First-principles data

compound, space group, system, theory, result
Ti₂TaSe₆, "C2/m, monoclinic", -3.6% (001) biaxial strain, r2SCAN+D3(BJ), "near-Fermi-level density of states (DOS, window half-width ≈ 0.2 eV) 0.408 states/eV per atom; strain-induced change in total energy 14.04 meV/atom; mean in-plane stress (negative in compression) -2.592 GPa"
Ir₂CrTe₄, "C2/m, monoclinic", -, BLYP, "near-Fermi-level density of states (DOS, window half-width ≈ 0.2 eV) 0.448 states/eV per atom; electron spin polarization in an energy window around E_F 49.10 %; maximum local spin moment 3.273 Bohr magnetons"
CaCo5, P6/mmm, -, DFT-PBEsol, "near-Fermi-level density of states (DOS, window half-width ≈ 0.2 eV) 1.512 states/eV per atom; electron spin polarization in an energy window around E_F -82.13 %; G_H 55.59 GPa; E_VRH 148.0 GPa; C11 196.7 GPa; C12 98.28 GPa"
CoFePt₂, "Imm2, orthorhombic", -, hybrid DFT (HSE06), "near-Fermi-level density of states (DOS, window half-width ≈ 0.2 eV) 0.420 states/eV per atom; electron spin polarization in an energy window around E_F -39.35 %; maximum local spin moment 3.453 Bohr magnetons"